First-principles data

Q: What does ωB97M-V//ωB97X-D3(BJ) give for gas-phase negative ion formation via e⁻ + BHBr → BH⁻ + Br (remark: not checked against measurements)?
A: The minimum energy thermochemically required for the reaction at 0 K is 3.38 eV.

Q: What does DD-PBE0 on HSE06 geometries give for Ge on Si's site next to a vacancy of O in α-quartz SiO2 (P3221) (charge -1, spin 1/2, about C1 symmetry, nucleus: Ge with 3 O at 1.84 to 1.87 Å and 1 Si at 2.62 Å, part of the defect and with the most spin) (remark: a lower, rearranged state exists)?
A: The C_Q(⁷³Ge) is 58.1 MHz and the site spin magnetisation (Voronoi-cell integration) is 0.351 electrons.

Task: estimate the RPBE ΔSCF on r2SCAN+rVV10 geometries result for an F atom (in C4F3; bonded to C; one of 3 alike) of reacted hexafluorobutadiene (split into 3 × F (on W) and C4F3 (on W)) on clean (110) surface of tungsten (adsorption density 0.88 nm⁻²) (remark: not checked against measurements; other products may be lower).
Answer: ΔE_B(F 1s) vs. C4F6(g) (F bound to C, 1.31 Å from its heavy neighbor) after adding the work function Φ of the adsorbate-free surface -4.32 eV

Q: What does harmonic transition-state theory on RPBE//rev-vdW-DF2 give for the Langmuir–Hinshelwood step MoCl5* + AlH2* → MoCl4* + AlH2Cl* on Mo(110) (remark: only an estimate, as no saddle converged)?
A: The log10 k_fwd (s⁻¹ per site, unit coverages) at 200 °C is 8.3, the log10 k_fwd (s⁻¹ per site, unit coverages) at 300 °C is 9.0, the log10 k_fwd (s⁻¹ per site, unit coverages) at 400 °C is 9.6 and the base-10 logarithm of the per-site reverse rate constant in s⁻¹ at 300 °C and unit coverages is -3.2.

Task: estimate the CCSD(T)//ωB97X-D3(BJ) result for the gas-phase dissociative ionization e⁻ + RuCp(CO) → Ru(CO) + Cp⁺ + 2 e⁻ (remark: not checked against measurements; some of this molecule's thresholds have a large triples correction).
Answer: minimum energy thermochemically required for the reaction at 0 K 12.22 eV

Q: What does r2SCAN-D4//ωB97X-D3(BJ) give for the gas-phase dissociative ionization e⁻ + Si(NMe2)3(OH) → Si(NMe2)2(OH) + NMe2⁺ + 2 e⁻ (remark: not checked against measurements; a ground state's spin is unsure; the ion is taken intact, though it has a lower isomer)?
A: The minimum energy thermochemically required for the reaction at 0 K is 12.48 eV.

Task: estimate the scalar-relativistic CCSD(T) result for a free pair of neutral titanium and xenon atoms (lowest-energy electronic solution found, vs. two non-interacting atoms) (remark: not checked against measurements; less sure, as one determinant describes the pair poorly).
Answer: E_int at R = 2 Å 5.487 eV

Task: estimate the r2SCAN with HSE06 band edges result for Ge incorporated on the Dy sublattice in bixbyite Dy2O3 (Wyckoff 8a site, 6-fold coordinated by O, mean neighbour distance 2.28 Å) (remark: the host's gap may be too narrow; this method missed its lab check; 4f levels left out).
Answer: (+/-) transition level above the valence band 3.59 eV and (+/-) transition level below the conduction band 1.87 eV

Q: What does HSE06-D3(BJ)//r2SCAN+rVV10 give for the reaction O-In(NMe2)2* + H2O → O-In(NMe2)(OH)* + HNMe2 (co-reactant's ligand exchange; following O-H* + In(NMe2)3 → O-In(NMe2)2* + HNMe2; the grafted In is bonded to one O and one OH of the surface) on amorphous InGaZnO4 with 6.9 OH/nm² (slab model with a 1.16 nm² lateral cell) (remark: not checked against measurements; one patch of a glass that a learned potential made)?
A: The pre-reaction adsorption energy, negative when bound is -0.67 eV, the overall reaction energy, from separated reactants to separated products is 0.01 eV, the overall reaction energy at the best site found, separated reactants to separated products is -0.23 eV, the reaction energy from separated reactants to adsorbed products, before desorption is -1.37 eV and the product desorption energy is 1.37 eV.

Q: What does r2SCAN-D4/SMD//B3LYP-D4 give for the aqueous cleavage of the Y-O bond of Y(OH)2(H2O)-OY(OH)2(H2O) (a cluster model of Y2O3) by H2O2 (keeping its O-O bond) (3 further explicit waters, etchant at 1 mol/L, a path on which the metal first binds the new group) (remark: this method missed its lab check; includes the metal's uptake of water; the metal may hold too few waters; forms with a further bridge, which can be much lower, were left out)?
A: The Gibbs free energy change from the separated reactants to the product complex at 25 °C is -62.3 kJ/mol.

Task: estimate the r²SCAN result for monoclinic (P21/c) ZrO2 with Ce on 12.5% of the cation sites, with the dopants filling adjacent cation planes in turn, normal to the polar phase's a axis (stress-free, Zr28Ce4O64 cell).
Answer: smallest pseudocubic lattice constant 5.210 Å, median of the three pseudocubic lattice parameters 5.262 Å and longest edge of the pseudocubic cell 5.372 Å

Q: What does rev-vdW-DF2//r2SCAN+rVV10 give for the reaction Ru(PhEt)(Et-chd) → Ru(PhEt)* + Et-chd* (Ru(PhEt)(Et-chd) = (1-ethyl-1,4-cyclohexadiene)(ethylbenzene)ruthenium) at a full inhibitor layer of butylphosphonic acid (bound by BuPO3H2 → PC4H10O3* + ½ H2; 5.7 per nm²) on bare ruthenium(0001) (1.57 nm² of surface per supercell) (remark: not checked against measurements; a surface atom is drawn up, over an unknown barrier; from a constrained structure, not a true saddle; its electronic state is in doubt; the reference layer relaxed to a lower form)?
A: The ΔE_TS (vs. separated reactants) is 6.84 eV and the shift of the transition-state energy by the inhibitor, inhibited less uninhibited surface, each at its best site is 8.50 eV.